Simulation summary

- CdO, (101) film, thickness t ≈ 10 Å: LDA conduction band minimum below the vacuum level 5.31 eV
- Li2Na2O4Ru (No. 12), Pt(Li), 1/6 substitution: r²SCANh (remark: not the ground state; doubtful) calculated max. energy gap near EF 0.692 eV
- Cu19Pd (No. 123): MACE-MPA-0 (machine-learned potential) bulk modulus 134 GPa
- InGaF6 (R-3), (11-20) surface, 5.2 Å film: r²SCAN+D3(BJ)-ATM conduction band minimum below the vacuum level 5.54 eV
- Al3Ru8Ti5 (No. 10), Ru(Ti)⁰ (next to 1 Al, 8 Ru and 5 Ti), 32-atom supercell: r²SCAN+rVV10 density of states within about 0.4 eV of the Fermi energy 0.477 states/eV per atom
- ScZrSnC (P63mc): PET-OMat-S (machine-learned potential) bulk modulus 104 GPa
- B2Ba2CoO6 (No. 12), (100) slab, 12.5 Å slab: r²SCAN+rVV10 (remark: not the ground state; doubtful: it includes the strain energy of another functional's geometry) γ_surf 0.93 J/m^2
- Co12NiPd3 (P-6m2): PBEsol+DMFT maximum dynamically screened moment of a d shell in the paramagnetic state 0.998 μB, maximum equal-time d-shell moment 1.689 μB, quasiparticle mass enhancement factor m*/mb 2.453